HfNbTi2O8 (P422) | PBEsol | ΔHf: -3.1 eV atom⁻¹
HfIr2NiSi4 (Pm) | PBEsol | ΔHf: -0.6 eV atom⁻¹
Pb2SeTe (R-3m) | PBEsol | ΔHf: -0.5 eV atom⁻¹
TlCuI3 (P63/mmc) | PBE | ΔHf: -0.4 eV atom⁻¹
AlC2N2Nb3 (Cm) | PET-OMat-S (machine-learned potential) | ΔHf: -0.5 eV atom⁻¹
AlGaO6Sc2 (P-6m2) | r2SCAN (remark: doubtful: it includes the strain energy of another functional's geometry) | ΔHf: -3.3 eV atom⁻¹
AlInN4Sc2 (P4/mmm) | PBE | ΔHf: -1.0 eV atom⁻¹
O4PbSi (Cmmm) | LDA | ΔHf: -2.0 eV atom⁻¹
O4SiZr (P21/c) | PBEsol | ΔHf: -3.0 eV atom⁻¹ [measured: O4SiZr (phase not stated): formation enthalpy = -484 kcal/mol (298 K)]
Ga2LiPd (Fm-3m) | PBEsol | ΔHf: -0.5 eV atom⁻¹
delafossite AgN2Ta | MACE-MPA-0+D3(BJ) (machine-learned potential) | ΔHf: -0.5 eV atom⁻¹
TiNbSi4 (F222) | PBE | ΔHf: -0.6 eV atom⁻¹
Sn4Si4C5Ge3 (P3m1) | PBE (remark: doubtful: it includes the strain energy of another functional's geometry) | ΔHf: 0.4 eV atom⁻¹
AgCuIn (I4mm) | MS2 (remark: doubtful: it includes the strain energy of another functional's geometry) | ΔHf: 0.0 eV atom⁻¹
YbPbSe2 (R-3m) | TPSS (remark: doubtful: it includes the strain energy of another functional's geometry) | ΔHf: -1.4 eV atom⁻¹
Ni2PAs (Amm2), Amm2 order with 50% unlike pairs | PBEsol | ΔHf: -0.4 eV atom⁻¹